Calculated properties

We ran HSE06 ΔSCF on r²SCAN+rVV10 geometries on a Cl atom (in Cl3HOTa; bonded to Ta; accepting an H bond from O; one of 2 alike) of the adsorbed product of the step O-TaCl4* + H2O → O-TaCl3(OH)* + HCl (earlier: TaCl5 binds at O-H and loses Cl as HCl) on am-InGaZnO<sub>4</sub> with a surface OH concentration of 6.9 per nm² (coverage 0.86 × 10¹⁴ cm⁻²) (remark: not checked against measurements; one small patch, and a learned potential made the glass; the surface is metastable, as it has a lower form; the product may have lower forms) and found that its core-level shift (CLS) of Cl 2p3/2 with respect to the mean over the distinct Cl atoms bound to Ta in the free TaCl<sub>5</sub> molecule is -2.37 eV.
We ran r²SCAN+rVV10 on the band of the symmetric N-C stretch of CH3 bonded to N (mixed with the rock of CH3 bonded to N; 2 modes per cell) at the reacting site after the step O-H* + HfCp(NMe2)3 → O-Hf(C5H5)(NMe2)2* + HNMe2 on α-cristobalite SiO<sub>2</sub>(101) slab bearing 4.9 single silanols (≡Si-OH) per square nanometer of surface (A<sub>cell</sub> = 1.6 nm²) (remark: such values missed their lab check in r2SCAN+rVV10; the product may have lower forms) and found that its intensity-weighted band centre (harmonic) is 947 cm^-1 and its ω<sub>harm</sub> (D in place of H) is 834 cm^-1.